First-principles data

- aluminum nitride, scandium–lithium complex (Sc(Al)–Li(Al)), charge -1, spin 1/2, about Cs symmetry, nucleus: N with 3 Al at 1.82 to 1.85 Å and 1 Li at 1.95 Å, 3.21 Å from the atom with the most spin, mean of 2 alike: hybrid DFT (HSE06) ¹⁴N HFC principal value Aii (lowest in magnitude) 1.55 MHz, ¹⁴N A-tensor eigenvalue of intermediate magnitude 1.56 MHz, principal ¹⁴N hyperfine coupling constant of largest magnitude 9.96 MHz, core-polarization correction to the ¹⁴N Fermi-contact hyperfine coupling -2.64 MHz
- beta-silicon nitride, magnesium–germanium complex (Mg(Si)–Ge(Si)), charge -1, spin 1/2, about Cs symmetry, nucleus: N with 3 Si at 1.74 to 1.77 Å, 2.85 Å from the atom with the most spin, mean of 2 alike: hybrid DFT (HSE06) ¹⁴N HFC principal value Aii (lowest in magnitude) 1.39 MHz, ¹⁴N A-tensor eigenvalue of intermediate magnitude 1.40 MHz, principal ¹⁴N hyperfine coupling constant of largest magnitude 14.6 MHz, core-polarization correction to the ¹⁴N Fermi-contact hyperfine coupling -4.24 MHz
- gallium nitride, scandium–lithium complex (Sc(Ga)–Li(Ga)), charge 0, spin 1, about Cs symmetry, nucleus: N with 2 Ga at 1.89 Å, 1 Li at 1.94 Å and 1 Sc at 2.02 Å, 3.29 Å from the atom with the most spin: hybrid DFT (HSE06) ¹⁴N HFC principal value Aii (lowest in magnitude) 1.25 MHz, ¹⁴N A-tensor eigenvalue of intermediate magnitude 2.19 MHz, principal ¹⁴N hyperfine coupling constant of largest magnitude 8.16 MHz, core-polarization correction to the ¹⁴N Fermi-contact hyperfine coupling -2.58 MHz
- cubic boron nitride in No. 216, carbon–carbon complex (C(N)–C(B)), charge +1, spin 1/2, about Cs symmetry, nucleus: N with 4 B at 1.53 to 1.58 Å, 2.65 Å from the atom with the most spin: hybrid DFT (HSE06) ¹⁴N HFC principal value Aii (lowest in magnitude) -0.71 MHz, ¹⁴N A-tensor eigenvalue of intermediate magnitude -0.84 MHz, principal ¹⁴N hyperfine coupling constant of largest magnitude 5.72 MHz, core-polarization correction to the ¹⁴N Fermi-contact hyperfine coupling -2.02 MHz